Computed values

Hf2O in Pnnm by r2SCAN => net magnetization 0.00 μB/atom
LiLaSe2 in R-3m by HSE06 => high-frequency dielectric constant 5.85, lowest zone-centre optical mode frequency 103 1/cm, highest phonon frequency at Γ with the non-analytical term correction 290 1/cm
BeRh2O4 in Pnma by HSE06 => calculated direct band gap 2.90 eV
LaPtGa3 in I4mm by r2SCAN => density 8.99 g/cm³, formation energy ΔEcp relative to the most competing phases 8 meV per atom, crystal binding energy relative to isolated atoms 4.54 eV/atom, D(EF) 0.43 per eV per atom